Simulation summary

Calculations on SrIn5 (P6/mmm) with DFT-PBEsol yield a lowest zone-centre optic mode frequency (negative when imaginary) of 34.31 cm-1. Calculations on Ba2BiTaO6 (R-3) (-1% biaxial strain in the (10-10) plane) with DFT-r2SCAN yield an energy relative to the unstrained structure of 1.347 meV atom⁻¹ and an average of the two in-plane principal stresses (tension taken as positive) of -1.714 GPa.